First-principles data

DFT-LDA run on Si (space group Ia-3), Nb substituting for Si, 1 in 64 (remark: doubtful: it includes the strain energy of another functional's geometry) finished: substitution energy = 1.6 eV
r²SCAN run on LaPdIn₄ (space group Cmcm), (110) slab, 8.8 Å film finished: density of states within about 0.2 eV of the Fermi level = 0.636 states/eV per atom
HSE run on ScNiCu (space group I4mm), (110) slab, 11.3 Å film finished: density of states within about 0.2 eV of the Fermi level = 0.450 states/eV per atom
r2SCAN+rVV10 run on CaGa₄O₇ (space group C2/c), Pb at the Ga position (site 2 of 2), 1 in 8 finished: substitution energy = 3.9 eV
GGA-PBEsol run on HfAgZn, (10-10) thin film, about 13 Å thick (on the ordered crystal's own axes), with Cu for the outermost Ag finished: work function = 4.3 eV
HSE run on Pd₂TeSe₃ (space group Pc), neutral Se-on-Pd antisite defect (next to 4 Se and 2 Te), 24-atom cell finished: density of states within about 0.4 eV of the Fermi level = 0.415 states/eV per atom
r²SCAN run on SnGe (space group P-6m2), neutral Ge-on-Sn antisite defect (site 1 of 3), 36-atom cell, Ge-rich finished: defect formation energy = 0.2 eV
HSE run on Nb₂Mn₃Rh (space group P6₃/mmc), Cu at the Rh position, 1 in 6 finished: density of states within about 0.4 eV of the Fermi level = 0.604 states/eV per atom
GGA-PBEsol run on HfTi₃Cr₃N₇ (space group R3m), Pb at the Ti position (site 1 of 3), 11.1% Pb finished: density of states within about 0.4 eV of the Fermi level = 0.463 states/eV per atom, spin polarisation near the Fermi level = 13.57 %, net spin moment of the cell = 19.18 μB, largest spin moment on one atom = 2.065 μB
WC run on MgZn₅Se₂Te₄ (space group P3m1), neutral Mg-on-Se antisite defect (site 2 of 2), 36-atom cell finished: calculated widest gap near the Fermi level = 0.752 eV, calculated gap between filled and empty levels = 0.000 eV
HSE run on KAlSeS (space group C2) finished: median energy of the optical transitions = 7.967 eV, energy of mixing from KAlS2 and KAlSe2 in the C2/c structure = 3.509 meV/atom
HSEsol run on Mg₂YSnN (space group P4/mmm), neutral Mg self-interstitial, 30-atom cell finished: density of states within about 0.4 eV of the Fermi level = 0.185 states/eV per atom
SevenNet-0 (machine-learned potential) run on InCr₄CoSe₈ (space group F-43m), neutral Cu at an interstitial site, 28-atom cell, from the pure elements finished: defect formation energy = 0.7 eV
r2SCAN+D3(BJ) run on AgP₃O₈ (space group C2/m), Pt at the Ag position, 1 in 4 (remark: doubtful: it relaxed to a cell whose proportions differ from the given one's by over 8%) finished: substitution energy = 3.1 eV
r2SCAN+rVV10 run on TaSn₃TeS₅Se₂ (space group Pm) finished: mean distance from S to its nearest neighbour = 2.524 Å, mean distance from Te to its nearest neighbour = 2.849 Å
MACE-MPA-0 (machine-learned potential) run on Ca₂Cu₂Ga (space group Immm), (100) slab, 8.5 Å film finished: surface energy = 0.8 J/m2
r²SCAN run on Zn₈BS₉ (space group Cm), middle pair finished: interaction energy of the pair (negative for attraction) = -0.280 eV
OFR2 run on TaNb14Sb (space group P4/mmm) finished: density of states within about 0.4 eV of the Fermi level = 1.175 states/eV per atom
vdW-DF2 run on MgMn2Cl6 (space group C2/m), sheet, 2 layers (remark: not the ground state) finished: cleavage energy = 0.2 J/m2
r²SCAN run on BaPd₂Ag₄ (space group I4/mmm) finished: lattice constant a = 7.104 Å, lattice constant c = 5.552 Å, density = 9.264 g/cm³, mean distance to the nearest neighbour = 2.816 Å, shortest distance between two atoms = 2.775 Å
HSEsol run on AlSiP3 (space group Pnma) finished: calculated band gap = 0.8 eV
DD-RSH-CAM run on Ga3P2As (space group Cc), neutral As-on-Ga antisite (site 2 of 3), 36-atom cell finished: calculated gap between filled and empty levels = 0.838 eV
r²SCAN run on TiNi₁₂Sb₃ (space group P4/mmm), Au at the Ni position (site 2 of 5), 8.33% Au finished: density of states within about 0.4 eV of the Fermi level = 0.734 states/eV per atom
r²SCAN run on Ba2CdP2 (space group Cmc21) finished: volume = 31 Å³/atom